DFT results

molybdenum chromium ruthenium nitride (Mo₂CrRuN₄) (space group P3̄m1, No. 164), (101̄0) surface, 4.9 Å thin film | r2SCAN (remark: doubtful: the reference from which the result counts may be unsound) | surface energy: 1.40 J/m²
Ag9BS6 (space group P1), neutral S vacancy (site 6 of 6), 32-atom cell, from the pure elements | r2SCAN | formation energy E_f: 1.18 eV
intermetallic Co₅Pd (space group P4/mmm, No. 123), (110) surface, 5.4 Å thin film | PBEsol (remark: doubtful) | spin polarisation in the vicinity of the Fermi level: -72.60 %
magnesium zirconate (space group R3̄, No. 148) | LDA | calculated smallest direct gap: 4.565 eV
intermetallic HfZr₂ (space group P6̄2m, No. 189), Ta substituting for Zr (next to 6 Hf and 6 Zr), x_Ta = 25% | HISS | DOS within ~0.4 eV of EF: 0.798 states/eV per atom
Ti2NbIn (space group Cmcm), (001) surface, 7.1 Å film | HSE06 | DOS within ~0.2 eV of EF: 0.922 states/eV per atom
intermetallic TiTaIr₂ (space group P4/mmm, No. 123), Nb substituting for Ta, substitution level 1/8 | HSE06 | DOS within ~0.4 eV of EF: 0.248 states/eV per atom
Hf₅ZrC₂P₂ (space group Amm2, No. 38) | HSE06 | DOS within ~0.4 eV of EF: 0.294 states/eV per atom
Zr2Al2Si2C5 (space group R-3m), O substituting for C (4-fold site), 1 in 15 | HSE06 | DOS within ~0.4 eV of EF: 0.122 states/eV per atom
MgSc4ZnO8 (space group R3m), neutral Sc vacancy (6-fold site), 28-atom cell | r2SCAN+D3(BJ)-ATM | net spin magnetization integrated over the cell: 3 Bohr magnetons | maximum local spin moment: 0.774 Bohr magnetons
manganese rhodium selenide (Mn₃Rh₂Se₈) (space group C2/m, No. 12), Fe substituting for Mn (site 1 of 2), substitution level 1/6 | HISS (remark: not the ground state) | net spin magnetization integrated over the cell: 21 Bohr magnetons | maximum local spin moment: 4.623 Bohr magnetons
intermetallic Ti₃FePd₁₂ (space group P6̄m2, No. 187), neutral vacancy on the Ti sublattice (site 1 of 2), 48-atom cell, chemical potentials of the pure elements | PET-OMat-S (machine-learned potential) | formation energy E_f: 3.31 eV
RbMgAgTe2 (space group I-4m2), (100) surface, 13.4 Å film | HSE06 | ionization energy: 4.82 eV
In3Ga3S2Te4 (space group Cm) | r2SCAN+D3(BJ) | formation energy per atom: -0.48 eV atom⁻¹
Li₃Nb₂VCo₃Al₃ (space group Cc, No. 9) | r2SCAN | B0: 137 GPa
indium gallium aluminum arsenide (In₃Ga₃AlAs₇) (space group P1, No. 1), neutral As-on-Ga antisite (site 2 of 3), simulation box of 28 atoms | PBEsol | calculated electronic gap between occupied and empty levels: 0.000 eV
In₂AlNAs₂ (space group I4̄m2, No. 119), (100) surface, 5.9 Å thin film | HSEsol | ionization energy: 5.02 eV
niobium tungsten molybdenum selenide (NbWMo₂Se₈) (space group Imm2, No. 44), neutral vacancy on the Se sublattice (site 2 of 4), 24-atom cell, chemical potentials of the pure elements | MACE-MPA-0 (machine-learned potential) (remark: doubtful: it includes the strain energy of another functional's geometry) | formation energy E_f: 2.52 eV
CsCrTe2 (space group R-3m), (11-20) surface, 8.3 Å film | r2SCAN+rVV10 | calculated energy gap: 0.16 eV
InAl₄PAs₄ (space group Imm2, No. 44) | PBEsol | calculated width of the largest electronic gap close to EF: 1.216 eV | calculated electronic gap between occupied and empty levels: 1.216 eV
calcium nickel zinc silicide (Ca₂Ni₃ZnSi₄) (space group C222, No. 21), Pd substituting for Ni (4-fold site), substitution level 1/9 | r2SCAN | DOS within ~0.4 eV of EF: 0.406 states/eV per atom
tantalum osmium antimonide (TaOsSb) (space group F4̄3m, No. 216), (110) surface, 10.9 Å thin film | r2SCAN | surface energy: 2.13 J/m²
Ta₇Nb₇V₇C₁₂P₂ (space group P1, No. 1), middle dopant–dopant configuration | LDA | DOS within ~0.4 eV of EF: 0.539 states/eV per atom
Hf₂ZrS₄Se₂ (space group P3̄m1, No. 164), neutral native Zr interstitial, 36-atom cell, chemical potentials of the pure elements | PET-OMat-S+D3(BJ) (machine-learned potential) | formation energy E_f: -2.07 eV